Within DFT-PBEsol, SnGeO$_{4}$ (F-43m) (remark: without LO-TO splitting) is found to have a highest-frequency Γ mode without LO–TO splitting of 1016 cm⁻¹. Within CHGNet 0.3.0 (machine-learned potential), WGeSiO$_{6}$ (P2) (remark: doubtful: it relaxed to a cell whose proportions differ from the given one's by over 8%; without LO-TO splitting) is found to have a highest-frequency Γ mode without LO–TO splitting of 957 cm⁻¹. Within EAM (force field), hcp Au (remark: without LO-TO splitting) is found to have a highest-frequency Γ mode without LO–TO splitting of 117 cm⁻¹. Al$_{2}$PN (P-4m2) was studied in DFT-r2SCAN (remark: without LO-TO splitting), where its highest-frequency Γ mode without LO–TO splitting equals 530 cm⁻¹. the magnesium zinc oxide Mg$_{3}$ZnO$_{4}$ (C2/m) (+1% biaxial strain in the (001) plane) was studied in DFT-PBE (remark: without LO-TO splitting), where its highest-frequency Γ mode without LO–TO splitting equals 532 cm⁻¹. Pb$_{3}$Ge$_{2}$S$_{5}$ (R-3m) was studied in PET-OMat-S (machine-learned potential) (remark: without LO-TO splitting), where its highest-frequency Γ mode without LO–TO splitting equals 253 cm⁻¹. Within DFT-r2SCAN, Li3Ge (Fm-3m) (remark: without LO-TO splitting) is found to have a highest-frequency Γ mode without LO–TO splitting of 394 cm⁻¹. the tantalum sulfide Ta$_{2}$S$_{5}$ (Cmmm) was studied in DFT-PBE (remark: without LO-TO splitting), where its highest-frequency Γ mode without LO–TO splitting equals 407 cm⁻¹.